* hexagonal NaBi3 (P6_3/mmc), (0001)-oriented surface, slab thickness = 8.4 Å: GGA-PBEsol surface energy 0.3 J/m2
* monoclinic NiCu4Al5 (Cm), (010)-oriented surface, slab thickness = 4.1 Å: GGA-PBEsol (remark: doubtful: it includes the strain energy of another functional's geometry) surface energy 1.6 J/m2
* orthorhombic Fe2CoPd (Cmcm), (001)-oriented surface, slab thickness = 6.1 Å: GGA-PBEsol surface energy 2.2 J/m2
* tetragonal Cd2ZnS2Se (I-4m2), (100)-oriented surface, slab thickness = 4.1 Å: DFT-LDA (remark: doubtful: it includes the strain energy of another functional's geometry) surface energy 0.4 J/m2
* orthorhombic W3GeSi5 (Fmm2), (100)-oriented surface, slab thickness = 4.6 Å: GGA-PBEsol surface energy 2.4 J/m2
* Cd2MgSeTe2 (P3m1), (11-20) surface, 6.8 Å film: PET-OMat-S (machine-learned potential) surface energy 0.3 J/m2
* B1 lead selenide, (001)-oriented surface, slab thickness = 9.3 Å: GGA-PBE surface energy 0.2 J/m2
* Mg4S3Te (P3m1), (11-20) surface, 10.4 Å film: rSCAN (remark: doubtful: it includes the strain energy of another functional's geometry) surface energy 0.4 J/m2